Calculated properties

r2SCAN gives Fe2GeSi (P4/mmm, no. 123) a reflection dip wavelength λ_dip of 510 nm and a R_min at the reflectivity dip of 47 %.
r2SCAN+U gives FeCsSbF6 (P1, no. 1) a magnetic moment per atom of 0.44 Bohr magnetons per atom.
r2SCAN gives Sn2AlMg3 (Cmmm, no. 65) an EFG V_zz (Al) of -0.80 ×10²¹ V/m², an asymmetry parameter of the electric field gradient at Al of 0.31, an Al NQCC (absolute value) of 2.82 MHz, a highest Al NQR frequency of 0.831 MHz, an EFG V_zz (Sn) of -10.5 ×10²¹ V/m² and an asymmetry parameter of the electric field gradient at Sn of 0.40.
r2SCAN predicts that YNaGe2O6 (C2/c, no. 15) has a valence-band separation E_v1 − E_v2 of 0.00 eV.
r2SCAN+U+rVV10 gives Cr2MoO8 (Cm) an average QTAIM atomic volume of Cr of 6.9 Å^3, an average QTAIM atomic volume of Mo of 9.2 Å^3 and an average QTAIM atomic volume of O of 14.7 Å^3.
r2SCAN+rVV10 predicts that ScCeCsS5 (Cmcm, no. 63) has an electron effective mass m_n* (density of states) of 21 m_e, a CB effective density of states at room temperature of 2.5e+21 cm^-3, an energy separation to the next conduction band of 0.00 eV, a m_h* of 1.5 m_e, a m_h* (DOS) of 2.3 m_e and an effective density of states in the valence band at room temperature of 8.7e+19 cm^-3.
r2SCAN predicts that YRh2 (Fd-3m) has an unscreened Drude plasma energy of 3.70 eV, a lowest plasmon energy of 9.80 eV, a plasmonic figure of merit −ε′/ε″ at 633 nm of 0.50, a solar absorptance at zero transmittance of 33 %, a luminous transmittance of a 10 nm thick film of 19 % and a mean ε2 over 800–2500 nm (interband only, no Drude term) of 60.
r2SCAN+rVV10 gives PaIn2TlCl8 (P2/m, no. 10) a ΔE_f of -1.59 eV atom⁻¹.
r2SCAN predicts that Al3Cu2IrZrHf2 (Amm2, no. 38) has a DOS at E_F of 0.65 per eV per atom.
r2SCAN predicts that AlCuNi2 (P4/mmm, no. 123) has a Re ε_r at 633 nm wavelength of -9.0 and an imaginary part of the dielectric function at 633 nm of 18.
r2SCAN gives Pd2As2O7 (C2/m) an incompressibility of 59 GPa.
HSE06 gives Bi6ThCe2Sr3 (C2/m, no. 12) a max. abs. magnetic moment per Ce atom (within atomic spheres) of 0.98 μ_B.
r2SCAN+rVV10 gives AgTe2 (Pnnm, no. 58) an ε_2 at 0.5 eV excluding the intraband (Drude) term of 14, an ε_2 at 0.75 eV excluding the intraband (Drude) term of 17, an ε_2 at 1 eV excluding the intraband (Drude) term of 9.6, an ε_2 at 1.25 eV excluding the intraband (Drude) term of 6.0, an ε_2 at 1.5 eV excluding the intraband (Drude) term of 5.8 and an ε_2 at 2 eV excluding the intraband (Drude) term of 8.8.
r2SCAN+rVV10 predicts that In2ZrSe3 (P21/m) has an in-plane electron effective mass of 0.57 m_e, an electron effective mass m_n* (density of states) of 2.5 m_e, a CB effective density of states at room temperature of 1e+20 cm^-3, an energy separation to the next conduction band of 0.00 eV, a m_h* of 0.37 m_e and an in-plane hole mass of 0.29 m_e.
r2SCAN gives Mn2V3 (P4/mmm, no. 123) a mean atoms-in-molecules (AIM) charge on V of 0.43 e and a mean atoms-in-molecules (AIM) charge on Mn of -0.65 e.
r2SCAN gives Zr3Co3Ga (Cmcm) a color coordinate L* of 81, an a* value of -3, a color parameter b* of 3 and a C*_ab of 4.
r2SCAN predicts that Al3Ta3Ti2 (Pmmm, no. 47) has an average QTAIM atomic volume of Ti of 11.3 Å^3, an average QTAIM atomic volume of Ta of 21.0 Å^3 and an average QTAIM atomic volume of Al of 16.0 Å^3.
r2SCAN predicts that AlInAg2Pd2Hf2 (P-4m2, no. 115) has a Hf 5d projected DOS at the Fermi level (states/eV per Hf atom) of 0.79, a Pd 4d projected DOS at the Fermi level (states/eV per Pd atom) of 0.17, an Ag 4d projected DOS at the Fermi level (states/eV per Ag atom) of 0.078, an In 5s projected DOS at the Fermi level (states/eV per In atom) of 0.017, an In 5p projected DOS at the Fermi level (states/eV per In atom) of 0.20 and an Al 3p projected DOS at the Fermi level (states/eV per Al atom) of 0.29.
r2SCAN gives AlFeNb (Amm2, no. 38) a ΔE_f of -0.30 eV atom⁻¹.
r2SCAN gives Cu2Se (P43212) an electron mass m* in the basal (ab) plane of 0.30 m_e and an effective mass of electrons along the crystallographic c axis of 0.24 m_e.
r2SCAN predicts that Ti6C2ON3 (C2/m, no. 12) has an ε_2 at 0.5 eV excluding the intraband (Drude) term of 49, an ε_2 at 0.75 eV excluding the intraband (Drude) term of 61, an ε_2 at 1 eV excluding the intraband (Drude) term of 51, an ε_2 at 1.25 eV excluding the intraband (Drude) term of 26, an ε_2 at 1.5 eV excluding the intraband (Drude) term of 14 and an ε_2 at 2 eV excluding the intraband (Drude) term of 6.0.
r2SCAN+U predicts that NiPdGaF6 (C2/c) has a maximum integrated spin magnetization within an atomic sphere of 1.74 μ_B and an energy by which the best altermagnetic configuration is favored over the best non-altermagnetic one of -70 meV per magnetic atom.
r2SCAN+rVV10 gives C18H18INOS (P-1) a N NQCC (absolute value) of 2.67 MHz, a highest N NQR frequency of 2.13 MHz, an EFG V_zz (S) of 18.0 ×10²¹ V/m², an asymmetry parameter of the electric field gradient at S of 0.80, a S NQCC (absolute value) of 30.2 MHz and a highest S NQR frequency of 16.6 MHz.
r2SCAN+U gives NpScO3 (Pnma, no. 62) an average QTAIM atomic volume of Sc of 8.1 Å^3, an average QTAIM atomic volume of Np of 18.3 Å^3 and an average QTAIM atomic volume of O of 12.9 Å^3.